DFT results

## β-Ga2O3 (C2/m) with substitutional Se_O at a concentration of 3.2×10²¹ cm⁻³ (5.56% of O sites), dopants neutral and periodically arranged, site beside 3 Ga, 1 of which tetrahedral, cell fixed at undoped r2SCAN, no SOC
HSE06 on r²SCAN geometries results
remark: not checked against measurements
dopant scattering potential for electrons (rms matrix element times cell volume, between states 0.87 Å⁻¹ apart and 1.74 eV from the band edge): 14 eV Å³